Calculated properties

With Boltzmann equation in PET-MAD, on a structure that the potential relaxed and DFT didn't, we obtain for the sodium silver nickel oxide NaAg3Ni2O6 (C2/m) (temperature: 300) an average lattice thermal conductivity at 300 K from the Boltzmann transport equation with a machine-learned potential of 13.18 W/(m·K), a MLIP-BTE lattice thermal conductivity κL in the best-conducting direction at 300 K of 18.73 W/(m·K), a smallest principal value of the MLIP-based BTE lattice thermal conductivity tensor at 300 K of 10.14 W/(m·K), a ratio of maximum to minimum directional lattice thermal conductivity at 300 K from the Boltzmann transport equation with a machine learning interatomic potential of 1.85, an average isotopically pure lattice thermal conductivity at 300 K (BTE, machine-learning potential) of 13.38 W/(m·K) and a phonon ⟨Γ/ω⟩ at 300 K (MLIP, BTE) of 1.21 %.